formula & space group & theory & volume [Å³ per atom] \\
\hline
monoclinic BaCaFeN2 & C2/m, no. 12 & DFT-r2SCAN & 19.7 \\
cubic ScNiZnAl & F-43m, no. 216 & DFT-r2SCAN & 14.6 \\
monoclinic Y3SbTe6 & C2/m, no. 12 & r2SCAN+rVV10 & 34.7 \\
monoclinic CaTiV2O8 & P2_1/m, no. 11 & DFT-r2SCAN & 12.5 \\
cubic Au4Cd3Zn & Im-3m, no. 229 & DFT-r2SCAN & 18.1 \\
ZnB2O4 & I-4 & DFT-HSE06 & 8.3 \\
FeCo4RuBe24Al4Si2 & P3m1 & DFT-r2SCAN & 8.7 \\
cubic MnCu4Sn & F-43m, no. 216 & DFT-r2SCAN & 13.8 \\